{"compound": "ScInO₃", "space_group": "P3m1, No. 156", "system": "(112̄0)-oriented surface, film thickness 6.7 Å", "method": "hybrid DFT (HSE06)", "electron affinity [eV]": 2.8}
{"compound": "MgSnAs2", "space_group": "R3m", "system": "(11-20) surface, 8.6 Å film", "method": "DFT (PBEsol)", "electron affinity [eV]": 4.5}